Formula & Space group & Method & Result \\
\hline
BaSmCuO$_2$(BO$_3$) & P4bm & r2SCAN+U & mean Bader basin volume V$_{Bader}$ of Ba 22.1 Å3; mean Bader basin volume V$_{Bader}$ of Sm 14.6 Å3; mean Bader basin volume V$_{Bader}$ of Cu 9.7 Å3; mean Bader basin volume V$_{Bader}$ of B 1.4 Å3; mean Bader basin volume V$_{Bader}$ of O 12.9 Å3 \\
ThCoC2 & Amm2 & DFT-r2SCAN & mean Bader basin volume V$_{Bader}$ of Th 19.7 Å3; mean Bader basin volume V$_{Bader}$ of Co 12.1 Å3; mean Bader basin volume V$_{Bader}$ of C 10.4 Å3 \\
Ba$_2$Pd$_5$Ag$_5$ & Pmmm & DFT-r2SCAN & mean Bader basin volume V$_{Bader}$ of Ba 25.2 Å3; mean Bader basin volume V$_{Bader}$ of Pd 20.8 Å3; mean Bader basin volume V$_{Bader}$ of Ag 18.9 Å3 \\
AgInGeTe4 & I-4 & r2SCAN+rVV10 & mean Bader basin volume V$_{Bader}$ of Ag 25.1 Å3; mean Bader basin volume V$_{Bader}$ of In 24.4 Å3; mean Bader basin volume V$_{Bader}$ of Ge 20.7 Å3; mean Bader basin volume V$_{Bader}$ of Te 38.6 Å3 \\
Hf$_4$Ta$_2$Ga$_3$C$_3$ & C2/c & DFT-r2SCAN & mean Bader basin volume V$_{Bader}$ of Hf 13.4 Å3; mean Bader basin volume V$_{Bader}$ of Ta 14.3 Å3; mean Bader basin volume V$_{Bader}$ of Ga 21.5 Å3; mean Bader basin volume V$_{Bader}$ of C 12.7 Å3 \\
Sc$_3$CuC$_2$ & P6$_3$/mmc & DFT-r2SCAN & mean Bader basin volume V$_{Bader}$ of Sc 10.4 Å3; mean Bader basin volume V$_{Bader}$ of Cu 24.6 Å3; mean Bader basin volume V$_{Bader}$ of C 17.8 Å3 \\
CuHgNiF6 & P42nm & r2SCAN+U & mean Bader basin volume V$_{Bader}$ of Cu 9.1 Å3; mean Bader basin volume V$_{Bader}$ of Hg 17.8 Å3; mean Bader basin volume V$_{Bader}$ of Ni 9.0 Å3; mean Bader basin volume V$_{Bader}$ of F 13.2 Å3 \\
Ca$_4$Pd$_3$Zn & I4/mcm & DFT-r2SCAN & mean Bader basin volume V$_{Bader}$ of Ca 14.9 Å3; mean Bader basin volume V$_{Bader}$ of Pd 33.6 Å3; mean Bader basin volume V$_{Bader}$ of Zn 18.5 Å3 \\